First-principles data

We ran DFT-r2SCAN on NaLiCdO2 in P3m1 (+3% biaxial strain in the (11-20) plane) and found that its strain-induced change in total energy is 8.413 meV atom⁻¹ and its average in-plane stress (tensile positive) is 3.517 GPa. When Mg3AlGaSe6 in R3m (+3% uniaxial strain along [1-100], other dimensions held) is calculated with r2SCAN+D3(BJ), the strain-induced change in total energy is 5.190 meV atom⁻¹ and the uniaxial stress (tension positive) is 2.244 GPa. We ran DFT-r2SCAN on ordered In0.25Ga0.25Al0.5N in I-42m (+2.4% biaxial strain in the (001) plane, other dimensions held) and found that its strain-induced change in total energy is 16.44 meV atom⁻¹ and its average in-plane stress (tensile positive) is 9.114 GPa. We ran SevenNet-0 (machine-learned potential) on Cd2Fe3Si in R-3m (+0.8% biaxial strain in the (0001) plane) and found that its strain-induced change in total energy is 0.843 meV atom⁻¹ and its average in-plane stress (tensile positive) is 1.166 GPa.